First-principles data

gadolinium oxyorthosilicate (Gd2SiO5) [P2_1/c, No. 14] by HSE06, on the structure from r2SCAN, of the electrons alone, at long wavelengths => birefringence 0.041, refractive index 1.863 [lab value: refractive index = 1.85 (298 K, Ce-activated)]